First-principles data

Calculations on a nitrogen self-interstitial in BN (F-43m) (charge 0, spin 1/2, about D2 symmetry, nucleus: B with 4 N at 1.53 to 1.57 Å, 3.58 Å from the atom with the most spin, mean of 4 alike) with hybrid DFT (HSE06) yield a nuclear quadrupole coupling constant of ¹¹B of 0.20 MHz, an EFG asymmetry parameter η of 0.63, a N↑ − N↓ in the atom's Voronoi cell of 0.007 electrons, an integrated s spin density inside the atomic PAW sphere of 0.001 electrons and a l = 1 component of the spin population in the atom's PAW sphere of 0.005 electrons.